Computed values

Formula  Space group  Functional  Incompressibility [GPa]
GaFeBi2O6  R3  r2SCAN+U  112
IrZr48Si15  P1  DFT (r2SCAN)  118